DFT results

Mg1 O3 Sn2 (Pmmn, #59), 2D slab, 1 layer thick
functional: MGGAC
electron affinity (EA): 2.69 eV

ordered HgSe$_{0.2}$Te$_{0.8}$ (Cm, #8), (010) surface, film thickness 4.6 Å
functional: PBEsol
electron affinity (EA): 3.80 eV

alpha-silver metavanadate, (001) surface, film thickness 5.3 Å
functional: HSE06
electron affinity (EA): 4.72 eV

KZnP (P63/mmc), (11-20) surface, 4.0 Å film
functional: rVV10
electron affinity (EA): 2.08 eV

Bi3 S2 Sb3 Te7 (P1, #1), 2D slab, 1 layer thick
functional: LDA
remark: doubtful
electron affinity (EA): 4.48 eV

Co2 Nb1 Sb2 Sc1 (Pmn2$_{1}$, #31), (110) surface, film thickness 11.3 Å
functional: rVV10
electron affinity (EA): 4.05 eV

Sb2 Sr1 (P2$_{1}$/m, #11), (110) surface, film thickness 6.4 Å
functional: r2SCAN
electron affinity (EA): 4.00 eV

F6 Ni1 Sn2, substitutional Pt on the Ni site in a sheet, substituted fraction x = 1/4
functional: PBEsol
electron affinity (EA): 4.90 eV

ordered HfS$_{1.5}$Se$_{0.5}$ (Pm, #6), 2D slab, 4 ML
functional: GAM
remark: doubtful
electron affinity (EA): 4.88 eV

zirconia (C2/m, #12), (010) surface, film thickness 10.4 Å
functional: TASK
electron affinity (EA): 1.14 eV
experimental value: ZrO2 (phase not stated): electron affinity 2.07 eV

ordered Ga$_{1.5}$Al$_{0.5}$NAs (Cm, #8), (010) surface, film thickness 5.3 Å
functional: PBEsol
electron affinity (EA): 4.39 eV

ordered Mg$_{0.75}$Zn$_{0.25}$O (P4/nmm, #129), (100) surface, film thickness 7.5 Å
functional: PBEsol
electron affinity (EA): 3.34 eV